{"compound": "NbMoCu₃Al₃", "space_group": "Pm, monoclinic", "method": "PET-MAD-S 1.6 (machine-learned potential)", "formation enthalpy [eV/atom]": -0.04}
{"compound": "TiMoN₂", "space_group": "P3̄m1, trigonal", "system": "cell parameters taken from ZrMoN₂", "method": "PBEsol", "remark": "doubtful", "D(E) averaged from about 0.2 eV below to about 0.2 eV above EF [states/eV per atom]": 0.310}